First-principles data

## Sc$_2$IrPt in P4/mmm, (001) surface, terminated by a half-occupied layer of Pt, with Sc beneath
DFT (r2SCAN) results
surface energy per unit area: 1.75 J m-2

## NiGa$_2$O$_4$ in P4$_1$22, (001) surface, terminated by a half-occupied layer of Ga, with NiGaO$_4$ beneath
r2SCAN+U results
surface energy per unit area: 1.66 J m-2

## AgAu$_3$Zn$_2$ in Cmmm, (110) surface, terminated by a half-occupied layer of Ag, with Au beneath
DFT (r2SCAN) results
surface energy per unit area: 0.94 J m-2

## BaIr$_2$In$_9$ in P6/mmm, (0001) surface, terminated by a half-occupied layer of In, with BaIr$_2$In$_3$ beneath
DFT (r2SCAN) results
surface energy per unit area: 0.83 J m-2

## C$_{36}$H$_{34}$N$_2$NiO$_6$ in P-1, (01-1) surface, H-terminated, with H (out of C$_2$OH), H, CH, H, H (out of CH$_2$), C$_2$H (out of C$_3$H$_2$), C (out of CN), N (out of CN), CH (out of C$_3$H$_2$), CH (out of CH$_2$), H, C, C$_2$O (out of C$_2$OH) and 3 H beneath
r2SCAN+rVV10 results
surface energy per unit area: 0.14 J m-2

## SrV2O5 in Pmmn, (001) surface, ending in 2 O over Sr
r2SCAN+U results
surface energy per unit area: 1.25 J m-2

## Sc3CoIn2 in P4/mmm, (100) surface, ending in half a plane of Sc over CoIn2
DFT (r2SCAN) results
surface energy per unit area: 1.61 J m-2

## YAu$_2$GaAl in P4/nmm, (001) surface, terminated by a half-occupied layer of Au, with Ga beneath
DFT (r2SCAN) results
surface energy per unit area: 1.13 J m-2

## KTlO in C2/m, (31-1) surface, KTlO-terminated, with KTlO beneath
DFT (r2SCAN) results
surface energy per unit area: 0.23 J m-2

## D03 LaMg$_3$, (111) surface, terminated by a half-occupied layer of Mg, with Mg and La beneath
DFT (r2SCAN) results
surface energy per unit area: 1.04 J m-2

## FeGa$_4$Al in I4/mcm, (101) surface, terminated by a half-occupied layer of Ga$_2$Al, with Ga beneath
DFT (r2SCAN) results
surface energy per unit area: 1.11 J m-2

## Ba3Sc2O5S in P4/mmm, (112) surface, ending in Sc over Ba
DFT (r2SCAN) results
surface energy per unit area: 1.20 J m-2